Within HSE06 on r2SCAN geometries, an O atom (bonded to 2 In and 2 Zn; 2.90 Å from the defect) at an O vacancy holding one H (charge +1; as H on metal; the missing O was bonded to 4 Zn; nearest metals Zn at 2.1 Å, Zn at 2.3 Å, Zn at 2.4 Å, Zn at 2.6 Å and Zn at 3.3 Å) in amorphous In-Ga-Zn oxide (In:Ga:Zn = 1:1:4) (remark: such values missed their lab check; a learned potential made the glass; includes a lasting rearrangement of the glass) is found to have a NQCC C_Q for ¹⁷O of -2.56 MHz.
Within HSE06 on r2SCAN geometries, an O atom (neighbours In at 2.09 Å (which has 4 O), In at 2.10 Å (5 O), In at 2.14 Å (5 O); 2.46 Å from the defect) at an O vacancy holding one H (charge +1; as H on metal; the missing O was bonded to 3 In; nearest metals In at 1.9 Å, In at 2.1 Å, In at 2.1 Å, Zn at 3.2 Å and Zn at 3.4 Å) in amorphous InGaZnO4 of low density (4.75 g/cm³) (remark: such values missed their lab check; a learned potential made the glass) is found to have a NQCC C_Q for ¹⁷O of 4.49 MHz and an EFG asymmetry parameter η of 0.41.